H_i in zinc silicate [I-42d] was studied in DD-RSH-CAM, where its (+/−) CTL above the VBM equals 5.62 eV and its (+/−) CTL below the CBM equals 1.20 eV.
Sb_i in BiSb3Se6 [P21/m] was studied in r2SCAN+rVV10 with HSE06 band edges (remark: further charges may be stable), where its (3+/+) CTL above the VBM equals 0.68 eV and its (3+/+) CTL below the CBM equals 0.15 eV.
C_N in sinoite (disilicon dinitride oxide) was studied in r²SCAN, where its (+/0) CTL above the VBM equals -0.35 eV and its (0/−) CTL above the VBM equals 2.07 eV.
Within r²SCAN, the Al_Ga–Vac_O center in IGZO [P2/m] (an ordered alloy) is found to have a (2+/0) CTL above the VBM of 1.50 eV.
Within r2SCAN with HSE06 band edges, O_i in Li7TaO6 [R3] is found to have a (−/2−) CTL above the VBM of 3.35 eV and a (−/2−) CTL below the CBM of 2.75 eV.
Vac_Ti in Ca4TiN4 [P-1] was studied in r2SCAN with HSE06 band edges, where its (4+/3+) CTL above the VBM equals 0.69 eV, its (4+/3+) CTL below the CBM equals 1.79 eV, its (3+/2+) CTL above the VBM equals 0.81 eV, its (3+/2+) CTL below the CBM equals 1.68 eV, its (2+/+) CTL above the VBM equals 1.04 eV and its (2+/+) CTL below the CBM equals 1.44 eV.
B vacancy in RbBSe3 [P21/c] was studied in HSE06 (remark: further charges may be stable), where its (+/0) CTL above the VBM equals 0.68 eV, its (+/0) CTL below the CBM equals 1.82 eV, its (0/−) CTL above the VBM equals 0.76 eV, its (0/−) CTL below the CBM equals 1.74 eV, its (−/2−) CTL above the VBM equals 2.00 eV and its (−/2−) CTL below the CBM equals 0.50 eV.
Interstitial H in orthorhombic Sr2Si [Pnma] was studied in r2SCAN with HSE06 band edges, where its (+/−) CTL above the VBM equals 0.52 eV and its (+/−) CTL below the CBM equals 0.30 eV.
I_Se in 2H β-gallium selenide was studied in HSE06, where its (+/0) CTL above the VBM equals 1.45 eV, its (+/0) CTL below the CBM equals 0.43 eV, its (0/−) CTL above the VBM equals 1.48 eV and its (0/−) CTL below the CBM equals 0.41 eV.
Co_Cu in bytízite (Cu3SbSe3) (site 4c at 0.21 0.25 0.05) was studied in r2SCAN with HSE06 band edges, where its (0/−) CTL above the VBM equals 1.05 eV, its (0/−) CTL below the CBM equals 0.27 eV, its (−/2−) CTL above the VBM equals 1.23 eV and its (−/2−) CTL below the CBM equals 0.08 eV.
N_O in dolomite-type MgSn(BO3)2 was studied in DD-RSH-CAM (remark: further charges may be stable), where its (0/−) CTL above the VBM equals 4.82 eV and its (0/−) CTL below the CBM equals 3.03 eV.
Interstitial H in kyanite-type Al2GeO5 [P-1] was studied in r2SCAN with HSE06 band edges, where its (+/−) CTL above the VBM equals 4.47 eV and its (+/−) CTL below the CBM equals 1.56 eV.
Vac_Se in ordered ZnTe0.25Se0.75 [P-43m] was studied in HSE06, where its (2+/0) CTL above the VBM equals 1.14 eV, its (2+/0) CTL below the CBM equals 0.98 eV, its (0/2−) CTL above the VBM equals 1.88 eV and its (0/2−) CTL below the CBM equals 0.25 eV.
In_Te in indium tellurate [P321] (site 1a at 0 0 0) was studied in HSE06, where its (2+/+) CTL above the VBM equals 0.49 eV, its (2+/+) CTL below the CBM equals 2.60 eV, its (+/0) CTL above the VBM equals 0.78 eV, its (+/0) CTL below the CBM equals 2.31 eV, its (0/−) CTL above the VBM equals 1.11 eV and its (0/−) CTL below the CBM equals 1.98 eV.
Within r2SCAN with HSE06 band edges, N_S in Sr3B2S6 [C2/c] (site 8f at 0.07 0.2 0.93) is found to have a (+/0) CTL above the VBM of 0.90 eV, a (+/0) CTL below the CBM of 2.41 eV, a (0/−) CTL above the VBM of 1.29 eV and a (0/−) CTL below the CBM of 2.01 eV.
Mg on Si's site next to Ti on Si's site in beta-Si3N4 [P63/m] was studied in HSE06 (remark: the host may rearrange around Mg_Si–Ti_Si(+1)), where its (+/0) CTL above the VBM equals 0.16 eV and its (+/0) CTL below the CBM equals 5.61 eV.
Within DD-RSH-CAM, Vac_S in Ga2SiS [I-42d] (remark: further charges may be stable) is found to have a (2+/0) CTL above the VBM of 0.57 eV, a (2+/0) CTL below the CBM of 1.55 eV, a (0/2−) CTL above the VBM of 1.27 eV and a (0/2−) CTL below the CBM of 0.86 eV.
Within HSE06, Vac_Li in LiInMo3O8 [P3m1] (remark: further charges may be stable) is found to have a (0/−) CTL above the VBM of 0.78 eV and a (0/−) CTL below the CBM of 1.90 eV.
Within r2SCAN with HSE06 band edges, Zr vacancy in Zr2Pt2GaSb [I-42d] is found to have a (2−/3−) CTL above the VBM of 0.78 eV, a (2−/3−) CTL below the CBM of 0.62 eV, a (3−/4−) CTL above the VBM of 0.95 eV and a (3−/4−) CTL below the CBM of 0.45 eV.
Within DD-RSH-CAM, Vac_Se in ordered CdTe0.75Se0.25 [Pmm2] (remark: further charges may be stable) is found to have a (2+/0) CTL above the VBM of 1.03 eV and a (2+/0) CTL below the CBM of 0.75 eV.
Vac_S in CsTmS2 [R-3m] was studied in r2SCAN+rVV10 with HSE06 band edges (remark: further charges may be stable; 4f levels left out), where its (2+/+) CTL above the VBM equals 1.86 eV, its (2+/+) CTL below the CBM equals 1.14 eV, its (+/0) CTL above the VBM equals 2.88 eV and its (+/0) CTL below the CBM equals 0.13 eV.
Within HSE06, S_i in Sr6SeS5 [C2/m] is found to have a (2+/+) CTL above the VBM of 0.00 eV, a (2+/+) CTL below the CBM of 3.35 eV, a (+/0) CTL above the VBM of 0.19 eV, a (+/0) CTL below the CBM of 3.16 eV, a (0/2−) CTL above the VBM of 3.25 eV and a (0/2−) CTL below the CBM of 0.11 eV.
Al_Mg in MgZnSeS [P3m1] was studied in r2SCAN with HSE06 band edges, where its (+/0) CTL above the VBM equals 2.81 eV and its (+/0) CTL below the CBM equals 0.04 eV.
Within r2SCAN+rVV10 with HSE06 band edges, F_O in haidingerite (CaHAsO4·H2O) (site 8d at 0.11 0.01 0.66) is found to have a (+/−) CTL above the VBM of 3.74 eV and a (+/−) CTL below the CBM of 2.53 eV.